Calculated properties

Formula & Symmetry & Theory & Result \\
\hline
CeTe & Pm$\bar{3}$m, No. 221 & r2SCAN+rVV10 & unscreened plasma energy of free electrons 2.55 eV; lowest plasmon 14.81 eV; sunlight absorbed by an opaque piece 65 %; daylight through a 10 nm film 55 %; mean interband ε2 from 800 to 2500 nm 14 \\
Sc2NiRh & Fm-3m & r²SCAN & unscreened plasma energy of free electrons 5.81 eV; lowest plasmon 11.45 eV; plasmonic quality −ε1/ε2 at 633 nm 0.38; sunlight absorbed by an opaque piece 41 %; daylight through a 10 nm film 52 %; mean interband ε2 from 800 to 2500 nm 20 \\
ZrTi5Mn4 & P4/mmm & r²SCAN & unscreened plasma energy of free electrons 3.99 eV; least unscreened plasma energy over polarisations 2.44 eV; lowest plasmon 9.75 eV; sunlight absorbed by an opaque piece 41 %; daylight through a 10 nm film 22 %; width of hyperbolic range 0.00 eV \\
LaAcNi$_{2}$Sb$_{2}$ & P$\bar{3}$m1, No. 164 & r²SCAN & unscreened plasma energy of free electrons 2.27 eV; least unscreened plasma energy over polarisations 1.31 eV; lowest plasmon 12.71 eV; sunlight absorbed by an opaque piece 56 %; daylight through a 10 nm film 38 %; width of hyperbolic range 0.11 eV \\
SrAu$_{2}$Zn & Pnma, No. 62 & r²SCAN & unscreened plasma energy of free electrons 4.40 eV; least unscreened plasma energy over polarisations 3.55 eV; plasmonic quality −ε1/ε2 at 633 nm 0.31; sunlight absorbed by an opaque piece 36 %; daylight through a 10 nm film 31 %; width of hyperbolic range 0.00 eV \\
Nb$_{3}$CoAl$_{3}$Si$_{2}$ & P$\bar{6}$2m, No. 189 & r²SCAN & unscreened plasma energy of free electrons 2.67 eV; least unscreened plasma energy over polarisations 2.36 eV; lowest plasmon 19.24 eV; plasmonic quality −ε1/ε2 at 633 nm 0.18; sunlight absorbed by an opaque piece 43 %; daylight through a 10 nm film 21 % \\
Ca$_{6}$Ga$_{5}$ & Immm, No. 71 & r²SCAN & unscreened plasma energy of free electrons 3.35 eV; least unscreened plasma energy over polarisations 2.93 eV; lowest plasmon 11.22 eV; plasmonic quality −ε1/ε2 at 633 nm 0.84; sunlight absorbed by an opaque piece 35 %; daylight through a 10 nm film 42 % \\
ScMnC$_{2}$ & P6$_{3}$/mmc, No. 194 & r²SCAN & unscreened plasma energy of free electrons 2.22 eV; lowest plasmon 9.29 eV; sunlight absorbed by an opaque piece 56 %; daylight through a 10 nm film 32 %; mean interband ε2 from 800 to 2500 nm 16 \\